DFT results

## TaF2 + H⁺ + 2e⁻ channel in the electron ionization of gas-phase TaHF2
CCSD(T)//ωB97X-D3(BJ) results
remark: not checked against measurements; a ground state's spin is unsure
thermodynamic threshold (T = 0 K): 16.73 eV

## amorphous In-Ga-Zn-O (In:Ga:Zn = 1:3:2), In atom (bonded to 5 O; 2.66 Å from the defect) at an O vacancy (charge +2; the missing O was bonded to 2 In, 1 Ga and 1 Zn; nearest metals Ga at 2.1 Å, In at 2.3 Å, Zn at 2.5 Å, In at 2.7 Å and Ga at 3.6 Å)
r2SCAN meta-GGA results
remark: not checked against measurements; a learned potential made the glass; includes a lasting rearrangement of the glass; without the cell's charged background, about 0.2 eV higher per unit of positive charge; with the core hole its sign may differ
In 1s XPS binding energy shift (initial-state approximation) referenced to the mean of all In sites in the defect-free film: 0.55 eV
initial-state In 1s core-level shift (CLS) from the same atom's binding energy in the pristine structure: 0.36 eV

## amorphous Si3N4 surface with 4.3 NH2 nm⁻² and 4.3 NH nm⁻², reaction N-H* + Ru(tmm)(CO)3 → N-Ru(CO)3(tmm·H)* (Ru(tmm)(CO)3 = tricarbonyl(trimethylenemethane)ruthenium) at a full inhibitor layer of 2,2,6,6-tetramethyl-3,5-heptanedione (enol) (bound by Hthd + NH2* → C11H19O2* + NH3; 1.7 per nm²), less one molecule per cell,, surface cell area 1.16 nm²
HSE06-D3(BJ)//r2SCAN+rVV10 results
remark: not checked against measurements; its edge-sharing tetrahedra may be unusually reactive; one patch of a glass that a learned potential made; the reference layer relaxed to a lower form; the slab has a lower form
final-state energy with products adsorbed, relative to reactants at infinite separation: -0.15 eV

## gaseous triaz, name: the neutral radical of the 1,3-diisopropyltriazenido ligand
binary-encounter-Bethe (BEB) theory on Hartree-Fock orbitals with an ωB97M-V threshold results
remark: not checked against measurements
Maxwellian-averaged ionization rate coefficient at an electron temperature of 2 eV: 4.4e-16 m³/s
Maxwellian-averaged ionization rate coefficient at an electron temperature of 3 eV: 3.3e-15 m³/s
Maxwellian-averaged ionization rate coefficient at an electron temperature of 5 eV: 2.2e-14 m³/s
Maxwellian-averaged ionization rate coefficient at an electron temperature of 10 eV: 1.3e-13 m³/s

## amorphous InGaZnO4, Ga atom (bonded to 4 O at 1.79 to 1.95 Å), non-defective cell, melt-quench realization 1
r2SCAN meta-GGA results
remark: such values missed their lab check; a learned potential made the glass
⁷¹Ga quadrupolar coupling constant C_Q: 22.1 MHz
ηQ: 0.87

## isolated neutral Ni–Cu atom pair, lowest state identified, atoms colliding head-on, vs. initial relative kinetic energy
scalar-relativistic ωB97M-V results
remark: not checked against measurements
closest-approach distance at 1000 eV: 0.531 angstrom
closest-approach distance at 3000 eV: 0.3802 angstrom

## oxidative attack of CH3C(O)OOH on the Si–H bond of the SiGe model cluster Si(GeH3)3-H in aqueous solution, one-step oxidation, [etchant] = 1 M, 3 extra explicit H2O
LC-ωPBE-D3(BJ)/SMD//B3LYP-D4 results
remark: this method missed its lab check
Gibbs energy change ΔG for forming the prereaction complex from the separated reactants at 25 °C: 16.5 kJ/mol
Gibbs energy of the transition state relative to the separated reactants (Si-O forms, H-O forms, Si-H breaks, O-O breaks and H transfer, 25 °C): 160.1 kJ/mol
ΔG of the product complex vs. separated reactants (25 °C): -388.6 kJ/mol

## amorphous Al2O3 film surface with an areal OH density of 7.2/nm², inhibitor layer of imidazole (bound by imidazole → imidazole*), surface cell area 1.11 nm²
HSE06-D3(BJ)//r2SCAN+rVV10 results
remark: r2SCAN+rVV10 missed its lab check on layers' densities and losses; one patch of a glass that a learned potential made; the slab has a lower form
reaction energy per newly adsorbed molecule as the surface density rises from 0 to 0.9 molecules/nm²: -1.52 eV

## GeSi3 (space group P-4m2), Zr on Si's site, an ordered alloy, on the 2g site with 2 Si + 2 Ge neighbours at a mean 2.38 Å
DD-RSH-CAM results
remark: this method missed its lab check
single stable charge state of the dopant: 0.00 e

## fluorinated wurtzite ZnO(10-10), with 11.9 F per nm², ligand transfer F* + TiCl4 → Cl* + TiFCl3, which hands Cl to a top Zn atom (originally bonded to 4 F and 1 O), 1.34 nm² cell
rev-vdW-DF2//r2SCAN+rVV10 results
remark: not checked against measurements; the surface is metastable, as it has a lower form
ΔE (separated reactants → separated products): -0.75 eV
E(adsorbed products) − E(separated reactants): -0.31 eV

## unsupported 6-cation-layer (100) slab cleaved from ferroelectric o-HfO2 (Pca21), polar axis c, 1×2 cell, bare, doped with 2 N for O and 1 O vacancy per 51 Å² cell, dopants in the outermost cation layer
PBEsol on r2SCAN+rVV10 geometries results
remark: the same calculation in r2SCAN+rVV10 missed its lab check; the doped film is only metastable; the doped film is only metastable with the dopants in the middle
seg. energy w.r.t. film centre (negative = favourable): -0.473 eV per N

## doubly H-occupied O vacancy in amorphous indium gallium zinc oxide (In:Ga:Zn = 1:2:1), site-averaged, Fermi level at the conduction band minimum (n-type limit), ½O2 and ½H2 references
HSE06 hybrid DFT results
remark: a learned potential made the glass; not checked against measurements
formation energy in charge state +2: 2.70 eV
formation energy in charge state 0: 3.75 eV

## ligand-exchange intermediate for CuCl(g) + BH3(g) → CuH(g) + BH2Cl(g), spin multiplicity 1, containing both the breaking and the forming bonds
ωB97X-D3(BJ) results
B-Cl internuclear distance for the bond formed in going from reactants to products: 2.04 angstrom
Mayer bond index of the B-Cl bond that the reaction creates: 0.69

## non-crystalline Ga-Zn oxide of metal composition Ga:Zn = 1:1, Zn atom (neighbours O at 1.91, 2.00, 2.05 and 2.16 Å; H at 1.76 Å; nearest metal Zn at 2.88 Å; 1.76 Å from the defect) at interstitial H (charge 0; as H on metal; nearest metals Zn at 1.8 Å, Zn at 1.9 Å, Ga at 2.5 Å, Ga at 3.2 Å and Zn at 3.5 Å)
LAK on r2SCAN geometries results
remark: a learned potential made the glass; the structure isn't a minimum in HSE06; this form is never the stable one in HSE06
s-like net spin within the atom's PAW radius: -0.009 electrons
p component of the local spin magnetization in the PAW sphere: 0.005 electrons
d spin density integrated over the atom's PAW sphere: 0.066 electrons

## the reaction AlHI2* → AlHI* + I* on Mo(110)
optB88-vdW//rev-vdW-DF2 results
remark: the same calculation in rev-vdW-DF2 missed its lab check
ETS relative to the gas-phase reactant: -3.90 eV

## elementary step cyclo[CH(O)CHCHCHCHCH]* → cyclo[CCHCH(O)CHCHCH]* + H* on the Ru(0001) surface
rev-vdW-DF2 results
remark: this method missed its lab check
energy barrier for the surface reaction from the adsorbed initial state: 0.85 eV